Calculations on the gas-phase dissociative electron attachment e⁻ + Ti(NHMe)(NMe2)3 → Ti(NHMe)(NMe2)2⁻ + NMe2 with ωB97M-V//ωB97X-D3(BJ) (remark: not checked against measurements; a ground state's spin is unsure) yield a thermochemical threshold energy at 0 K of 3.26 eV.
Calculations on interstitial carbon adjacent to a substitutional vanadium impurity at the silicon site in 4H-carborundum [P6$_{3}$mc] (minimum-energy configuration at every charge state) with DD-r²SCAN (remark: not checked against measurements) yield a lowest principal value of the elastic dipole (positive if it expands the crystal) (charge 0) of 8.8 eV, a middle principal value of the elastic dipole (positive if it expands the crystal) (charge 0) of 16.5 eV and a highest principal value of the elastic dipole (positive if it expands the crystal) (charge 0) of 35.8 eV.
Calculations on 2H-WS2 (P63/mmc) with F on 6.25% of the S sites (2.3×10²¹ cm⁻³) (bulk layered crystal, periodic array of neutral dopants, at the undoped r2SCAN+rVV10 lattice, site symmetry m, no spin-orbit coupling) with TASK on r²SCAN+rVV10 geometries (remark: not checked against measurements; another form is close in energy, and other methods may prefer it; one dopant per cell can't show mixed charge states) yield a number of free carriers per dopant in the host's bands of 0.00.
Calculations on fluorine in an interstitial position in bixbyite diindium trioxide [Ia$\bar{3}$] (μ$_{tot}$(q = 0) = 1 μB, μ$_{tot}$(q = -1) = 0 μB) with r²SCAN + one-dimensional multiphonon theory with HSE06 coupling (remark: one vibration describes it poorly; the host also self-traps holes; from an extrapolated curve; near or past the s-wave limit, so it only shows fast capture; such values missed their lab check badly, and real capture can be far faster) yield a direct multiphonon capture cross-section at 300 K (hole capture at charge -1) of 7.2e-15 cm².
With r²SCAN+rVV10//rev-vdW-DF2, we obtain for CoH(PF$_{3}$)$_{3}$(ads) → Co(PF$_{3}$)$_{3}$(ads) + H(ads) on the Co(0001) surface (remark: this method puts whole depositions too far uphill; a bond is so stretched that an adsorbate may be little more than its pieces; a ligand is bound by another atom than usual; its magnetic state may differ from rev-vdW-DF2's) a reaction energy (each species adsorbed separately) of -0.56 eV.
With hybrid DFT (HSE06), we obtain for hydrogen in an interstitial position adjacent to a substitutional tungsten impurity at the hafnium site in monoclinic hafnium(IV) oxide [P2$_{1}$/c] (μ$_{tot}$(q = -2) = 1 μB, μ$_{tot}$(q = -3) = 0 μB) a transition level above valence band (-2/-3) of 5.21 eV and a transition level below conduction band (-2/-3) of 0.51 eV.
Calculations on solid Fe(C5H4SiMe3)2 (C5H4SiMe3 has SMILES C[Si](C)(C)c1cc[cH-]c1) (molecular solid, space group: P21/c, formula units per primitive cell: 2) with r²SCAN+rVV10//rev-vdW-DF2 (remark: the same calculation in rev-vdW-DF2 missed its lab check on differences between like compounds) yield a sublimation enthalpy at 298 K of 113.6 kJ/mol.
With r²SCAN+rVV10, we obtain for an N atom (in C4H13N2OSi; bonded to 2 C and Si; one of 2 alike) of the adsorbed product of the step O-SiH(NMe2)2* + H2O2 → O-Si(NMe2)2(OH)* + H2O (earlier: SiH(NMe2)3 binds at O-H and loses NMe2 as HNMe2) on (101)-oriented α-cristobalite SiO$_{2}$ with a single-silanol surface concentration of 4.9 × 10¹⁴ cm⁻² (coverage 0.61 × 10¹⁴ cm⁻²) (remark: the product may have lower forms) a bond length N-C of 1.45 Å, a bond length N-Si of 1.69 Å and a height above the adsorbate-free surface's top heavy atom of 2.6 Å.
Calculations on a V_O+2H complex in a-GaZnO (Ga:Zn = 1:5) (mean of the values at the individual sites) with DFT (r2SCAN) (remark: a learned potential made the glass; not checked against measurements) yield a lowest single-hop barrier (charge 0, H moves among the metals) of 0.77 eV, a lowest single-hop barrier (charge 0, from two H on metals to one H on metal and a hydroxyl) of 1.67 eV and a lowest single-hop barrier (charge 0, from two H on metals to H2) of 1.94 eV.
With ωB97M-V//ωB97X-D3(BJ), we obtain for the gas-phase abstraction TiI4 + GeH3 → TiI3 + GeH3I (remark: this method missed its lab check on transition metals' reaction enthalpies) a reaction enthalpy at 298 K of -86.0 kJ/mol, a Gibbs energy of reaction at 100 °C and 1 bar of -95.9 kJ/mol, a Gibbs energy of reaction at 200 °C and 1 bar of -99.2 kJ/mol, a Gibbs energy of reaction at 300 °C and 1 bar of -102.4 kJ/mol and a Gibbs energy of reaction at 400 °C and 1 bar of -105.8 kJ/mol.
With DFT (PBEsol), we obtain for the band of the C-C stretch of CH3 bonded to C (mixed with the rock of CH3 bonded to C; the higher in wavenumber of 2 such; one mode per cell) at the reacting site after the step Ge-H* + Hf(NEtMe)4 → Ge-Hf(NEtMe)3* + HNEtMe on (2×1)-reconstructed Ge(100) surface with each dimer atom capped by a single H (cell area 1.3 nm²) (remark: the product may have lower forms) a harmonic wavenumber of 1045 cm-1.
With HSE06 on r²SCAN+rVV10 geometries, we obtain for barium-doped Hf$_{0.5}$Zr$_{0.5}$O$_{2}$, antipolar orthorhombic phase (Pbca), 6.25% of cation sites doped, 3.12% of oxygen sites vacant as compensation (epitaxially strained to the (111) plane of the polar phase at -2% biaxial strain, in its own lowest-energy orientation, single Hf$_{15}$Zr$_{15}$Ba$_{2}$O$_{62}$ SQS) (remark: not checked against measurements) an energy relative to the polar Pca21 film of -34.4 meV per formula unit.
Calculations on W at the coherent twin boundary of a Σ3 (111)[1$\bar{1}$0] symmetric tilt bicrystal of fcc Ir (substituted for Ir, areal solute concentration 1.3 atoms/nm²) with DFT (r2SCAN) yield a shortest W-Ir distance of 2.70 Å, a Bader charge of the W solute of 1.37 e and an expansion normal to the boundary, relative to the clean one of 0.01 Å.
With ωB97M-V//ωB97X-D3(BJ), we obtain for the gas-phase ion-pair formation e⁻ + PtCl2(PMe3) → PtCl2⁻ + PMe3⁺ + e⁻ (remark: not checked against measurements) a thermochemical threshold energy at 0 K of 7.20 eV.
With CCSD(T)//ωB97X-D3(BJ), we obtain for the gas-phase dissociative ionization e⁻ + Si(CH2tBu)F3 → SiF3⁺ + CH2tBu + 2 e⁻ (remark: not checked against measurements) a thermochemical threshold energy at 0 K of 13.33 eV.
With HSE06 on r²SCAN geometries, we obtain for an O atom (bonded to 3 Ga at 1.83 to 2.01 Å) (the 2nd highest in coupling of 5 such) in amorphous Ga$_{2}$O$_{3}$ (a-Ga$_{2}$O$_{3}$) (non-defective cell, melt-quench realization 6) (remark: such values missed their lab check; a learned potential made the glass) a quadrupole coupling C_Q of ¹⁷O of 6.50 MHz.
With DFT (r2SCAN), we obtain for a Zn atom (bonded to 4 O at 1.95 to 2.00 Å) in amorphous In-Ga-Zn oxide (In:Ga:Zn = 1:3:2) (defect-free, quenched sample 8) (remark: such values missed their lab check; a learned potential made the glass) a quadrupole coupling C_Q of ⁶⁷Zn of -16.6 MHz and a field-gradient asymmetry η of 0.70.
Calculations on amorphous indium gallium tin oxide (In:Ga:Sn = 4:1:1 in atomic ratio) with interstitial hydrogen (model 2 (155 atoms/cell)) with DFT (r2SCAN) (remark: a learned potential made the glass; not checked against measurements; the RPA puts such levels lower in energy) yield a transition level below conduction band (+1/-1, between each charge's most stable site, counting only the hydride at -1) of -1.31 eV and a transition level below conduction band (+1/-1, between each charge's most stable site) of -0.78 eV.
Calculations on silicon-doped Hf$_{0.75}$Zr$_{0.25}$O$_{2}$, antipolar orthorhombic phase (Pbca), dopant concentration 6.25% of cation sites (cell and ions relaxed to zero stress, single Hf$_{23}$Zr$_{7}$Si$_{2}$O$_{64}$ SQS cell) with r²SCAN+rVV10 (remark: not checked against measurements) yield an energy relative to the polar Pca21 phase of 10.9 meV per formula unit.
Calculations on the gas-phase oxidative addition Rh(C2H4)2(acac) + N2H4 → Rh(C2H4)2(acac)(NH2)2 (acac: acetylacetonate) with transition-state theory with Eckart tunneling on ωB97M-V//ωB97X-D3(BJ) (remark: this method missed its lab check on rates; spin-contaminated; may be far slower at low pressure) yield a log10 of the reaction probability per collision (100 °C, high-pressure limit) of -34.7, a log10 of the reaction probability per collision (200 °C, high-pressure limit) of -28.5, a log10 of the reaction probability per collision (300 °C, high-pressure limit) of -24.3 and a log10 of the reaction probability per collision (400 °C, high-pressure limit) of -21.4.
With rev-vdW-DF2//r²SCAN+rVV10, we obtain for the etch step (*Si)2(*SiI)SiI → the surface without it + SiI2(g) (SiI2 leaving, with its neighbour's I) on mono-I-terminated Si(100)-(2×1) (one I bonded to each dimer atom) (1.18 nm² surface cell) (remark: r2SCAN+rVV10 missed its lab check on desorption; a ligand bridges two atoms, which the equation doesn't show; for the first to leave a perfect terrace; includes the strain of a crowded layer) a reaction energy (to the separated products) of 4.38 eV.
With HSE06 on r²SCAN geometries, we obtain for MgZnO$_{2}$ in space group Pmc2₁ doped to 1.3×10²¹ cm⁻³ with Ga on the Zn sublattice (6.25% of sites) (ordered alloy, neutral dopants in a periodic supercell, undoped r2SCAN lattice parameters, without SOC) (remark: not checked against measurements) a dopant scattering potential for electrons (rms matrix element times cell volume, between states 0.74 Å⁻¹ apart and 1.26 eV from the band edge) of 54 eV Å³.
Calculations on wz-ZnO:Na,B with 16.7% Na and 16.7% B as percentages of all cation sites (zero external stress, random alloy modelled by one Zn$_{32}$Na$_{8}$B$_{8}$O$_{48}$ SQS, no domain walls) with r²SCAN+rVV10 yield a clamped-ion piezoelectric constant e33 of -0.49 C/m², an internal-strain part of the piezoelectric constant e33 of 1.82 C/m² and a clamped-ion elastic constant C33 of 323 GPa.
Calculations on gas-phase protolytic ligand exchange between Sn(CH$_{3}$)$_{4}$ and CH$_{3}$C(O)OH forming Sn(CH$_{3}$C(O)O)(CH$_{3}$)$_{3}$ and CH$_{4}$ with ωB97X-D3(BJ) yield a Sn-C distance (reacting bond in the first reactant) of 2.14 Å, a Sn-C Mayer bond order (reacting bond in the first reactant) of 1.02, a Hirshfeld charge on the Sn in the first reactant of 0.52 e, a H-O distance (reacting bond in the second reactant) of 0.97 Å and a H-O Mayer bond order (reacting bond in the second reactant) of 0.95.
Calculations on the F PKA in AlF$_{3}$ (aluminium trifluoride) (α-AlF$_{3}$, 2 Al neighbours, 176-atom supercell at 0 K, PKA direction ≈3° from [$\bar{1}$010], 78° from the closest bond direction, impact parameter 0.2 Å with the F atom 3.4 Å ahead, single trajectory at E$_{PKA}$ = 20.6 eV) with r²SCAN molecular dynamics yield a potential energy over the perfect crystal's (at 3.11 fs) of 0.79 eV, a potential energy over the perfect crystal's (at 4.67 fs) of 1.60 eV, a potential energy over the perfect crystal's (at 6.25 fs) of 2.60 eV, a potential energy over the perfect crystal's (at 9.51 fs) of 4.90 eV, a potential energy over the perfect crystal's (at 13.91 fs) of 8.55 eV and a potential energy over the perfect crystal's (at 20.28 fs) of 12.07 eV.
With PBEsol on rescaled r²SCAN geometries, we obtain for an additional Ar atom in a-Ru$_{50}$Ta$_{50}$ (avg. over cells, w/o ZPE) (remark: not checked against measurements; the chain of hops may not join up in DFT; for H in metallic glasses such barriers are mostly above the measured ones; a learned potential made the glass) an activation energy of permeation (per atom, from Ar gas) of 8.59 eV.
With unimolecular rate theory on PBE0-D3(BJ), we obtain for gaseous cyclo[C(CHCHO)CHCHCHCH] (10 Pa in 100 Pa N$_{2}$) (remark: the same calculation in ωB97M-V missed its lab check on main-group rates; faster routes may be missing) a log10 of an upper bound on the total one-step unimolecular decomposition rate in s⁻¹ (100 °C) of -23.7, a log10 of an upper bound on the total one-step unimolecular decomposition rate in s⁻¹ (200 °C) of -15.1, a log10 of an upper bound on the total one-step unimolecular decomposition rate in s⁻¹ (300 °C) of -9.5, a log10 of an upper bound on the total one-step unimolecular decomposition rate in s⁻¹ (400 °C) of -5.6 and a temperature at which an upper bound on the total one-step unimolecular decomposition rate reaches 0.01 s⁻¹ of 525 °C.
Calculations on the thermal ALD cycle Ni(PF$_{3}$)$_{4}$ → purge → Al(CH$_{3}$)$_{2}$Cl → purge → H$_{2}$ → purge for Ni$_{2}$Al$_{3}$ on the Al-terminated (10$\bar{1}$1) surface of Ni$_{2}$Al$_{3}$ (doses: 10 Pa for 2 s then 100 Pa for 10 s then 100 Pa for 10 s, with 5 s purges) with a mean-field microkinetic model on r²SCAN+rVV10//rev-vdW-DF2 (worse than guessing on published processes) (remark: this model missed its lab check; saturation is unsure, as dense layers rebuild the surface; the cycles deposit an excess of the co-reactant's metal, with solid C favoured; the co-reactant alone keeps depositing its own metal) yield a net Al growth per cycle (300 °C) of 1.1 atoms/nm², a net Ni growth per cycle (300 °C) of 0.00 atoms/nm², a net Al growth per cycle (400 °C) of 78 atoms/nm² and a net Ni growth per cycle (400 °C) of 0.00 atoms/nm².
Calculations on S substituting for Co at the coincidence interface of Si-terminated CoSi2(111) with N-terminated wurtzite AlN(000-1) (interfacial solute density of one atom per 1.10 nm², 9:13 surface cells in coincidence at 13.9°, AlN side strained by 0.7% and 0.7%) with DFT (r2SCAN) (remark: not checked against measurements; an idealized interface, with no sites tried inside the AlN; the solute relaxes over 1 Å off that site) yield a segregation energy from a substitutional site in bulk CoSi2 (negative if bound) (most stable site) of -0.70 eV.
With DFT (r2SCAN), we obtain for a substitutional carbon impurity at the oxygen site in hexagonal lanthanum sesquioxide (μ$_{tot}$(q = +4) = 0 μB, μ$_{tot}$(q = +3) = 1 μB, q = +4 in a metastable atomic configuration) (remark: one charge is never the lowest (negative U)) a mass-weighted displacement ΔQ between the charge states (+4/+3) of 3.32 amu^½ Å and a largest displacement of an atom between the charge states (+4/+3) of 0.15 Å.
With rev-vdW-DF2, we obtain for the sublimation 1/2 Hf2(C7H17N2O)2(OiPr)6(s) → HfC16H38N2O4(g) (C7H17N2O has SMILES CN(C)CC([O-])CN(C)C) (molecular lattice, sp. gr. C2/c, primitive-cell Z = 4, hypothetical packing borrowed from the Zr congener, ordered version of a disordered structure) (remark: this method missed its lab check on differences between like compounds; this functional's sublimation energies depend on the pseudopotentials) a static sublimation energy (no vibrations) of 176.9 kJ/mol and a sublimation enthalpy at 298 K (estimated as the static energy minus 2RT) of 171.9 kJ/mol.
With r²SCAN-D4//ωB97X-D3(BJ), we obtain for the gas-phase ligand exchange WH2(O)F2 + SiH4 → WH3(O)F + SiH3F (remark: not checked against measurements) a reaction enthalpy at 298 K of -19.6 kJ/mol.